DFT results

- cubic AlZnCo₂ (space group Fm3̄m): DFT (r2SCAN) bare Drude plasma energy 4.49 eV, energy of the lowest plasmon mode 18.60 eV, negative of the ratio of the real to the imaginary part of the permittivity at 633 nm 0.29, fraction of incident sunlight absorbed by an opaque specimen 42 %, visible light transmittance of a 10 nm film 33 %, absorptive part ε2 of the interband dielectric function averaged from 800 to 2500 nm 33
- monoclinic WGd₂O₆ (space group P2/c): DFT (r2SCAN) hull distance 0.0 meV per atom, cohesive energy of the solid 6.92 eV per atom, crystal density 8.51 g/cm3, spin-orbit-corrected formation energy per atom -3.241 eV per atom; vs observed: WGd2O6 (C2/c): formation enthalpy -2824 kJ/mol
- orthorhombic CoFeB₂ (space group Pmn2₁): DFT (r2SCAN) ⟨q_Bader⟩(Fe) 0.54 e, ⟨q_Bader⟩(Co) 0.25 e, ⟨q_Bader⟩(B) -0.39 e
- CrMn2ZnN (space group P4/mmm): DFT (r2SCAN) absorptive part of the interband relative permittivity at 0.5 eV 57, absorptive part of the interband relative permittivity at 0.75 eV 35, absorptive part of the interband relative permittivity at 1 eV 21, absorptive part of the interband relative permittivity at 1.25 eV 22, absorptive part of the interband relative permittivity at 1.5 eV 28, absorptive part of the interband relative permittivity at 2 eV 18
- rhombohedral Bi₂Ba₃Te₂S₄ (space group R3̄m): hybrid DFT (HSE06) calculated direct gap Eg^dir 1.18 eV, calculated SOC-corrected band gap 0.31 eV, calculated min. direct gap (incl. SOC) 0.31 eV
- monoclinic Sn₃Pd₄Mg₂ (space group C2/m): DFT (r2SCAN) DOS at EF with SOC 0.34 per eV per atom
- B2 CuSc (space group Pm3̄m): DFT (r2SCAN) calculated energy band gap 0.00 eV; vs observed: band gap 0 eV (CsCl type, a metal, no gap)
- YInBi2 (space group P4/mmm): r2SCAN+rVV10 G 21.1 GPa, elastic modulus 55.6 GPa, Poisson ratio 0.32, crystal density 8.99 g/cm3, bulk modulus 51.0 GPa, universal anisotropic index 1.8
- monoclinic C₁₂H₁₈BaN₈O₁₀ (space group C2): r2SCAN+rVV10 elastic tensor component C46 5.5 GPa
- K3Na3CuBr8 (space group C2/m): r2SCAN+U+rVV10 largest spin magnetic moment in an atom-centered sphere 0.51 Bohr magnetons
- monoclinic Hg₂OI (space group C2/c): r2SCAN+rVV10 shifted to the HSE06 gap calculated absorption threshold measured from the band-gap energy 0.38 eV, photon energy at which the direct absorption coefficient reaches 10 μm⁻¹ 2.62 eV, absorption coefficient at 589 nm from direct transitions 4.2 per μm, ideal solar conversion efficiency of a 0.5 micron thick PV cell without phonon-assisted absorption 18.4 %
- tetragonal ZnPd₅Hf (space group P4/mmm): DFT (r2SCAN) Vzz(Hf) -3.43 ×10²¹ V/m², electric field gradient asymmetry η at the hafnium nucleus 0.00, magnitude of CQ(Hf) 279 MHz, highest Hf NQR frequency 59.9 MHz, Vzz(Zn) -1.56 ×10²¹ V/m², electric field gradient asymmetry η at the zinc nucleus 0.00